| formula | space group | functional | percentage deviation of the relaxed volume from the rev-vdW-DF2 result [%] |
|---|---|---|---|
| hcp Ru | P63/mmc | optB88-vdW | 1.6 |